{"compound": "CdHgS2", "space_group": "R3m", "system": "+1.2% biaxial strain in the (0001) plane", "method": "Stillinger-Weber (force field)", "volume [Å³ per atom]": 25.4}
{"compound": "Al3In2N3Sb2", "space_group": "Cm", "method": "GGA-PBEsol", "density [g/cm³]": 5.370, "mean distance to the nearest neighbour [Å]": 2.104, "lattice constant a [Å]": 12.50, "lattice constant b [Å]": 3.501, "lattice constant c [Å]": 9.458, "β of the conventional cell [°]": 117.0}
{"compound": "CdHF", "space_group": "F-43m", "method": "GGA-PBEsol", "lowest optical phonon at the zone centre (negative if imaginary) [cm⁻¹]": 225.7, "mean electronic relative permittivity": 5.293, "long-wavelength refractive index (mean over directions)": 2.301, "birefringence (extraordinary less ordinary index)": 0.000}
{"compound": "InGa2N3", "space_group": "I-4m2", "method": "PET-OMat-S (machine-learned potential)", "remark": "without LO-TO splitting", "top optical phonon [cm⁻¹]": 618}
{"compound": "LaYO3", "space_group": "P3m1", "method": "PBEsol0", "calculated band gap [eV]": 6.29}
{"compound": "Sr2SeSO2", "space_group": "Cc", "system": "+1% biaxial strain in the (001) plane", "method": "PET-MAD-S 1.6+D3(BJ) (machine-learned potential)", "energy relative to the unstrained cell [meV/atom]": 1.721, "mean in-plane stress, positive in tension [GPa]": 1.211}
{"compound": "CoPt3Al6", "space_group": "P3m1", "method": "GGA-PBEsol", "volume [Å³ per atom]": 15.2}
{"compound": "CdZn4S5", "space_group": "R3m", "method": "GGA-PBEsol", "mean electron mass [electron masses]": 0.16}
{"compound": "TaSi2C2Sn", "space_group": "P3m1", "method": "r²SCAN", "calculated band gap [eV]": 0.00}
{"compound": "Ba2SrTi3O9", "space_group": "P-3m1", "method": "SevenNet-l3i5 (machine-learned potential)", "remark": "without LO-TO splitting", "top optical phonon [cm⁻¹]": 733}
{"compound": "Fe3CoNi", "space_group": "Fmm2", "method": "PET-OMat-S (machine-learned potential)", "remark": "without LO-TO splitting", "top optical phonon [cm⁻¹]": 289}
{"compound": "ordered AlP0.5As0.25Sb0.25", "space_group": "Pmm2", "system": "+1% uniaxial strain along [100]", "method": "GGA-PBE", "lattice constant a [Å]": 4.095, "lattice constant b [Å]": 8.121, "lattice constant c [Å]": 5.707, "density [g/cm³]": 3.207, "mean distance to the nearest neighbour [Å]": 2.457, "shortest distance from Al to its first shell of neighbours [Å]": 2.425}
{"compound": "HAsTe3", "space_group": "R-3", "method": "PBE+D3", "density of states within about 0.2 eV of the Fermi level [states/eV per atom]": 0.471}
{"compound": "ordered Ge1.5Si1.5N4", "space_group": "Pm", "system": "-1% biaxial strain in the (100) plane", "method": "HSE06@PBE", "calculated smallest direct gap [eV]": 4.983}
{"compound": "SrCaTi2O6", "space_group": "P4/mmm", "method": "PBE+U", "calculated band gap [eV]": 2.36}
{"compound": "I2O5", "space_group": "P2_1/c", "method": "r²SCAN", "remark": "doubtful", "hole mass (harmonic mean over directions) [m_e]": 2.321}
{"compound": "ordered Si3.5Ge0.5C3", "space_group": "Cm", "system": "at 4 GPa", "method": "GFN1-xTB (tight binding)", "density of states within about 0.4 eV of the Fermi level [states/eV per atom]": 0.127}
{"compound": "VS", "space_group": "R-3m", "method": "WC", "largest spin moment on one atom [μB]": 2.122}
{"compound": "AlB3N4", "space_group": "Pmm2", "system": "at 1.5 GPa", "method": "LAK", "calculated smallest direct gap [eV]": 3.540}
{"compound": "TaTi4C5", "space_group": "R-3m", "system": "+3% uniaxial strain along [0001]", "method": "PET-MAD-S 1.6 (machine-learned potential)", "energy relative to the unstrained cell [meV/atom]": 11.09, "uniaxial stress, positive in tension [GPa]": 11.73}
{"compound": "rhombohedral Sb", "space_group": "R-3m", "system": "+2% uniaxial strain along [11-20]", "method": "r²SCAN", "energy relative to the unstrained cell [meV/atom]": 2.405, "uniaxial stress, positive in tension [GPa]": 1.220}
{"compound": "ZrWAs2O2", "space_group": "Cm", "system": "on the lattice of ZrWP2O2", "method": "GGA-PBE", "mean distance to the nearest neighbour [Å]": 2.117, "mean distance from the As site to its first shell of neighbours [Å]": 2.490}
{"compound": "TaSe2", "system": "sheet, +1.5% uniaxial strain along a shortest lattice vector, other dimensions held", "method": "MACE-MPA-0 (machine-learned potential)", "energy relative to the unstrained cell [meV/atom]": 1.716, "uniaxial stress, positive in tension [N/m]": 1.040}
{"compound": "Ta3Nb2VN6", "space_group": "P3", "system": "-1.2% biaxial strain in the (0001) plane", "method": "GGA-PBE", "volume [Å³ per atom]": 11.0}